Computed values

Formula & Case & Method & Remark & Result \\
\hline
β-phase Si$_3$N$_4$(0001) at coverages of 6.0 NH$_2$ nm⁻² and 6.0 NH nm⁻² & reaction Si-N-H* + AlMe3 → Si-N-AlMe2* + CH4 (next cycle's ligand exchange; following N-H* + SiCl4 → N-SiCl3* + HCl and then N-SiCl3* + NH3 → N-SiCl2(NH2)* + HCl and then N-SiCl2(NH2)* + NH3 → N-SiCl(NH2)2* + HCl and then N-SiCl(NH2)2* + NH3 → N-Si(NH2)3* + HCl; the grafted Si is bonded to one NH of the surface), 1.50 nm² cell & HSE06-D3(BJ)//r²SCAN+rVV10 with a ωB97M-V cluster correction & not checked against measurements & energy of adsorption of the unreacted species (exothermic taken as negative) -1.58 eV; reaction energy with reactants and products at infinite separation -2.07 eV; ΔE (separated reactants → adsorbed products, before desorption) -2.19 eV; desorption energy of the gaseous byproduct 0.11 eV \\
H-Ge(111) surface with each top Ge atom singly terminated & etch step (*Ge)3Ge(CH3) + H2O(g) → (*Ge)2Ge(CH3)(OH) + *GeH (H2O breaking the Ge-Ge back bond), 1.25 nm² cell & HSE06-D3(BJ)//r²SCAN+rVV10 & not checked against measurements & adsorption energy of the pre-reaction complex (negative if exothermic) -0.12 eV; reaction energy ΔE$_r$ (product relative to isolated reactants) 1.12 eV \\
diamond(100)-(2×1) with 1 H per dimer carbon (2 per dimer) & etch step (*C)2(*CH)CH + HF(g) → (*C)2CHF + *CH2 (HF breaking the C-C dimer bond), 1.01 nm² cell & HSE06-D3(BJ)//r²SCAN+rVV10 with a ωB97M-V cluster correction & not checked against measurements & adsorption energy of the pre-reaction complex (negative if exothermic) -0.13 eV; reaction energy ΔE$_r$ (product relative to isolated reactants) 1.50 eV \\
(000$\bar{1}$)-oriented 4H-SiC with its surface capped by H atoms & reaction NH2(g) + H* → NH3(g) (abstraction by a radical) at a surface C atom, 0.98 nm² cell & HSE06-D3(BJ)//r²SCAN+rVV10 with a CCSD(T) cluster correction & not checked against measurements & energy of adsorption of the unreacted species (exothermic taken as negative) -0.13 eV; reaction energy with reactants and products at infinite separation -0.33 eV; ΔE (separated reactants → adsorbed products, before desorption) -0.53 eV; desorption energy of the gaseous byproduct 0.20 eV \\